{"compound": "Pt2TeI2", "space_group": "I-4m2", "method": "r2SCAN+D4", "volumetric mass density [g/cc]": 8.40, "signed distance to the hull of all other phases (positive above) [meV per atom]": 39}
{"compound": "Li2BrO2(ClO2)", "space_group": "Cm", "method": "r2SCAN+rVV10", "volumetric mass density [g/cc]": 2.59, "signed distance to the hull of all other phases (positive above) [meV per atom]": 239, "crystal binding energy relative to isolated atoms [eV/atom]": 2.94}
{"compound": "SrCaLaH7", "space_group": "P3m1", "method": "r2SCAN", "volumetric mass density [g/cc]": 3.38, "signed distance to the hull of all other phases (positive above) [meV per atom]": 38, "crystal binding energy relative to isolated atoms [eV/atom]": 3.06}
{"compound": "BaAcH3", "space_group": "P3m1", "method": "r2SCAN", "volumetric mass density [g/cc]": 5.91, "signed distance to the hull of all other phases (positive above) [meV per atom]": 107, "crystal binding energy relative to isolated atoms [eV/atom]": 3.01, "DOS at EF [per eV per atom]": 0.28}
{"compound": "BaIn3Ge", "space_group": "I4mm", "method": "r2SCAN", "volumetric mass density [g/cc]": 6.41, "signed distance to the hull of all other phases (positive above) [meV per atom]": 47, "crystal binding energy relative to isolated atoms [eV/atom]": 3.06, "DOS at EF [per eV per atom]": 0.23}
{"compound": "Ni2FeSbO6", "space_group": "R-3", "method": "r2SCAN+U", "volumetric mass density [g/cc]": 5.98, "signed distance to the hull of all other phases (positive above) [meV per atom]": 73}
{"compound": "KBe4GeAs2", "space_group": "P4mm", "method": "r2SCAN", "volumetric mass density [g/cc]": 3.57, "crystal binding energy relative to isolated atoms [eV/atom]": 3.35, "DOS at EF [per eV per atom]": 0.096}
{"compound": "BST50", "space_group": "Cm", "method": "r2SCAN+rVV10", "volumetric mass density [g/cc]": 5.61, "signed distance to the hull of all other phases (positive above) [meV per atom]": 3, "crystal binding energy relative to isolated atoms [eV/atom]": 6.61}
{"compound": "Ba3Pt2Bi2I", "space_group": "P6_3/mmc", "method": "r2SCAN+rVV10", "volumetric mass density [g/cc]": 8.16, "signed distance to the hull of all other phases (positive above) [meV per atom]": 5, "crystal binding energy relative to isolated atoms [eV/atom]": 4.36, "DOS at EF [per eV per atom]": 0.33}
{"compound": "CsNaTl2Cl6", "space_group": "R3", "method": "r2SCAN+rVV10", "volumetric mass density [g/cc]": 4.48, "crystal binding energy relative to isolated atoms [eV/atom]": 3.01}
{"compound": "Li3Pt2Bi2", "space_group": "P-4m2", "method": "r2SCAN", "volumetric mass density [g/cc]": 10.44, "crystal binding energy relative to isolated atoms [eV/atom]": 3.48, "DOS at EF [per eV per atom]": 0.37}
{"compound": "Cs2Se2", "space_group": "Immm", "method": "r2SCAN+rVV10", "volumetric mass density [g/cc]": 3.74, "signed distance to the hull of all other phases (positive above) [meV per atom]": 43, "crystal binding energy relative to isolated atoms [eV/atom]": 2.88}
{"compound": "La2H5", "space_group": "R-3m", "method": "r2SCAN+rVV10", "volumetric mass density [g/cc]": 5.00, "crystal binding energy relative to isolated atoms [eV/atom]": 3.59, "DOS at EF [per eV per atom]": 0.128}
{"compound": "Nb2MoSi2", "space_group": "P4/mbm", "method": "r2SCAN", "volumetric mass density [g/cc]": 7.32, "crystal binding energy relative to isolated atoms [eV/atom]": 6.16, "DOS at EF [per eV per atom]": 0.54}
{"compound": "Ba(BH4)2", "space_group": "R-3", "method": "r2SCAN", "volumetric mass density [g/cc]": 2.64, "crystal binding energy relative to isolated atoms [eV/atom]": 3.46}
{"compound": "cesium stannate", "space_group": "Cmcm", "method": "r2SCAN", "volumetric mass density [g/cc]": 5.60, "signed distance to the hull of all other phases (positive above) [meV per atom]": -51, "crystal binding energy relative to isolated atoms [eV/atom]": 3.94}
{"compound": "α-lithium metaborate", "method": "r2SCAN+rVV10", "volumetric mass density [g/cc]": 2.31, "signed distance to the hull of all other phases (positive above) [meV per atom]": 32, "crystal binding energy relative to isolated atoms [eV/atom]": 5.98, "experiment": "density = 2.18 g/cm³"}
{"compound": "In4TeSe5", "space_group": "Pm", "method": "r2SCAN+rVV10", "volumetric mass density [g/cc]": 5.71, "signed distance to the hull of all other phases (positive above) [meV per atom]": 6, "crystal binding energy relative to isolated atoms [eV/atom]": 3.28}
{"compound": "GeP2S", "space_group": "Pmn21", "method": "r2SCAN+rVV10", "volumetric mass density [g/cc]": 3.37, "crystal binding energy relative to isolated atoms [eV/atom]": 3.68}
{"compound": "Bi2BrF7", "space_group": "Imm2", "method": "r2SCAN+rVV10", "volumetric mass density [g/cc]": 6.99, "signed distance to the hull of all other phases (positive above) [meV per atom]": 103, "crystal binding energy relative to isolated atoms [eV/atom]": 3.44}
{"compound": "Hf2CSe MAX phase", "method": "r2SCAN", "volumetric mass density [g/cc]": 11.73, "signed distance to the hull of all other phases (positive above) [meV per atom]": -99, "crystal binding energy relative to isolated atoms [eV/atom]": 7.02, "DOS at EF [per eV per atom]": 0.15}
{"compound": "WZn7", "space_group": "Fm-3m", "method": "r2SCAN", "volumetric mass density [g/cc]": 9.31, "crystal binding energy relative to isolated atoms [eV/atom]": 2.21, "DOS at EF [per eV per atom]": 0.236}
{"compound": "Li3TlSi", "space_group": "R3m", "method": "r2SCAN", "volumetric mass density [g/cc]": 4.93, "signed distance to the hull of all other phases (positive above) [meV per atom]": 94, "crystal binding energy relative to isolated atoms [eV/atom]": 2.46, "DOS at EF [per eV per atom]": 0.06}
{"compound": "Rb2BiSe6", "space_group": "R-3", "method": "r2SCAN+rVV10", "volumetric mass density [g/cc]": 5.01, "signed distance to the hull of all other phases (positive above) [meV per atom]": 84, "crystal binding energy relative to isolated atoms [eV/atom]": 2.87, "DOS at EF [per eV per atom]": 0.24}